According to PBEsol, a (110)-oriented surface of Ti4CuGa5 (space group P4/m) (4.4 Å film) has an electron work function of 3.82 eV.
According to PBEsol, a (110)-oriented surface of ordered TaW0.5Mo1.5N2 (space group P4mm) (8.5 Å film) has an electron work function of 3.77 eV.